Compound & Symmetry & Case & Method & Remark & Result \\
\hline
W3MoCu2Al10 & P4/mmm & neutral C interstitial, 32-atom cell, from the pure elements & MACE-MPA-0 (machine-learned potential) & - & ΔEf 0.85 eV \\
Rb2ZnGeSe4 & I-42m & S-for-Se substitution, 1 in 16 & DD-r²SCANH & - & calculated width of the largest electronic gap close to EF 3.478 eV; calculated HOMO-LUMO energy gap ΔEHL 3.478 eV \\
TiMo2TaSi4 & Pmm2 & vanadium-for-Mo substitution (next to 2 Mo, 6 Si and 4 Ta), 1 in 8 & DFT-PBEsol & - & DOS within ~0.4 eV of EF 0.486 states/eV per atom \\
Ag12CuIn3 & P4/mmm & neutral O interstitial, 32-atom cell, from the pure elements & GAM & doubtful: it includes the strain energy of another functional's geometry & ΔEf 0.77 eV \\
Ta3Al2C & P4132 & Pb substituting for Al, 1 in 8 & DFT-r2SCAN & - & lattice parameter a 7.100 angstrom; mean distance between the dopant and its 12 nearest neighbours 2.945 angstrom; change in cell volume per atom 1.746 % \\
BaCdP2O7 & P-1 & Cs substituting for Ba, 1 in 4 & DFT-r2SCAN & - & total magnetization of the cell 1 μB; largest on-site spin moment 0.188 μB \\
Ti2Hf2MoC5 & R-3m & vanadium-for-Hf substitution, 1 in 8 & DFT-r2SCAN & - & lattice parameter a 3.143 angstrom; unit-cell parameter c 38.41 angstrom; mean distance between the dopant and its 6 nearest neighbours 2.173 angstrom; change in cell volume per atom -1.144 % \\
CoPt3Cu3 & R3m & (11-20) surface, 5.3 Å film & EAM (force field) & - & E_surf 2.14 J m-2 \\
HfTaC2(1 1 0) surface & P4/nmm & 4.5 Å film & DFT-PBEsol & - & calculated E_gap 0.00 eV \\
thortveitite (Sc2Si2O7) & C2/m & neutral Sc vacancy, 33-atom cell, from the pure elements & DFT-r2SCAN & - & ΔEf 15.14 eV \\
Mn3SnC & Pm-3m & - & PBEsol+DMFT & - & largest local d moment surviving at long times in the paramagnet 2.923 μB; instantaneous d-shell moment (maximum over sites) 3.238 μB \\
Al2Cu & - & film with its surfaces parallel to the (010) planes, about 8 Å thick ({110} on the underlying cubic axes), with Ru for the outermost Cu & DFT-r2SCAN & - & work function φ 4.36 eV \\
CdZn4SSe4(1 0 0) surface & I-4m2 & 8.0 Å film & DFT-r2SCAN & - & calculated E_gap 2.13 eV \\
hexagonal WSi2 & P6222 & Pd-for-W substitution, 1 in 9 & DFT-HSE06 & - & calculated HOMO-LUMO energy gap ΔEHL 0.189 eV \\
GeSi7 & R3m & In-for-Si substitution (site 12 of 14), 1 in 42 & MACE-MPA-0 (machine-learned potential) & - & substitution energy E_sub 1.02 eV \\
CaZnPH & P63mc & - & DFT-HSE06 & - & formation energy per atom -0.78 eV per atom \\
Ti2TaNbO8 & Immm & - & DFT-PBEsol & doubtful & average volume per atom 11.0 Å³/atom \\
TaNb3Rh12 & Im-3m & - & DFT-r2SCAN & - & formation energy per atom -0.59 eV per atom \\
MoSSe & R3m & 2D form, 4 layers & r²SCAN+D3(BJ) & - & cleavage energy Ecl 0.48 J m-2 \\
TaNbRu5Co & P4/mmm & neutral Nb on the Ta site, 32-atom cell, from the pure elements & DFT-HSE06 & doubtful: it includes the strain energy of another functional's geometry & ΔEf 0.27 eV \\
V4SnC2Se & P-6m2 & B-for-C substitution, 1 in 8 & vdW-DF-C09 & - & DOS within ~0.4 eV of EF 0.730 states/eV per atom \\
Sn2SiTeSe2S & Cm & - & DFT-r2SCAN & - & hole effective mass (harmonic mean over directions) 0.295 m_e \\
MnIr2Ni6 & P-1 & (001) surface, 21.6 Å film & DFT-r2SCAN & not the ground state & work function φ 4.41 eV \\
Y2Pt4InAl & - & film with its surfaces parallel to the (10-10) planes, about 8 Å thick, with Ag for the outermost Pt & MS0 & - & DOS within ~0.2 eV of EF 0.559 states/eV per atom \\
Mg2SeTe(11-20) surface & P3m1 & 11.0 Å film & DFT-PBEsol & - & E_surf 0.36 J m-2 \\
TaNbNi & Fddd & (010) surface, 4.2 Å film & DFT-PBEsol & - & E_surf 2.75 J m-2 \\
3R-CuInO2 & - & Nb-for-In substitution, 25% Nb & AM05 & doubtful: the moment doesn't fit the electron count, so bands are partly filled on this k-mesh & calculated width of the largest electronic gap close to EF 0.756 eV; calculated HOMO-LUMO energy gap ΔEHL 0.000 eV \\
Ni2SeS3 & P-3m1 & - & MS1 & - & DOS within ~0.4 eV of EF 0.370 states/eV per atom \\
Pb4CdS5 & I4 & (110) surface, 12.9 Å film & r²SCAN+rVV10+SOC & - & ionisation energy 4.75 eV \\
MgTaPd6 & P4/mmm & Mn-for-Mg substitution, 1 in 4 & MACE-MPA-0 (machine-learned potential) & - & substitution energy E_sub 0.95 eV \\
rock-salt SnSe & - & Li-for-Sn substitution, 1 in 16 & TM & doubtful: it includes the strain energy of another functional's geometry & substitution energy E_sub -1.21 eV \\
La2ZnTiO6 & P21/c & S substituting for O (site 3 of 3), 1 in 24 & DFT-HSE06 & - & substitution energy E_sub 3.66 eV \\